crystal	system	theory	remark	min E_seg vs. substitutional solute in bulk WSi2 (E_seg < 0: segregation favored) [eV]
Ta substituted for W at the (211) twin boundary of C11b-type WSi2	areal solute density 1/0.85 nm⁻²	r2SCAN	not checked against measurements	-0.29